Computed values

Hf15 N28 Y12 (space group R3m) by r2SCAN -> magnetic moment 0.00 Bohr magnetons per atom
Ag9 Au17 Gd1 (space group Cm) by r2SCAN (remark: the magnetic order is undecided) -> magnetic moment 0.00 Bohr magnetons per atom
Mn1 O6 Sr2 Ti1 (space group P4/mmm) by r2SCAN -> magnetic moment 0.00 Bohr magnetons per atom
Bi1 Sb4 Te2 (space group P-3m1) by r²SCAN+D4 -> magnetic moment 0.00 Bohr magnetons per atom
F8 In1 Ta1 (space group P4/m) by r²SCAN+rVV10 -> magnetic moment 0.00 Bohr magnetons per atom
C8 Ge5 Zr12 (space group P-62m) by r2SCAN -> magnetic moment 0.00 Bohr magnetons per atom
B16 Bi8 Ir1 O48 Sc7 (space group R-3) by r2SCAN -> magnetic moment 0.00 Bohr magnetons per atom
As4 Pd1 Te8 Ti8 (space group R3m) by r2SCAN -> magnetic moment 0.00 Bohr magnetons per atom
Ga2 Ge1 Ni3 Si3 (space group Pmmn) by r2SCAN -> magnetic moment 0.00 Bohr magnetons per atom
Rh6Au2Zn6Te (space group P-4m2) by r2SCAN -> magnetic moment 0.00 Bohr magnetons per atom
Ca1 O4 Zr4 (space group P2/m) by r2SCAN (remark: the magnetic order is undecided) -> magnetic moment 0.11 Bohr magnetons per atom
ordered PtGa1.5Al0.5 (space group Pn-3m) by r2SCAN -> magnetic moment 0.00 Bohr magnetons per atom
Ca2HgGa (space group Fm-3m) by r2SCAN -> magnetic moment 0.00 Bohr magnetons per atom
Hf3 K1 N4 (space group R-3m) by r2SCAN -> magnetic moment 0.00 Bohr magnetons per atom
Ge1 Si1 Ta1 (space group P6_122) by r2SCAN -> magnetic moment 0.00 Bohr magnetons per atom
Ag2 Ge1 Hg1 S4 (space group I-42m) by r2SCAN -> magnetic moment 0.00 Bohr magnetons per atom